Computed values

According to vdW-DF-cx, Nb₃Te₂ (space group #139) has a density ρ of 8.07 g/cm3 and a N(EF) of 0.50 per eV per atom.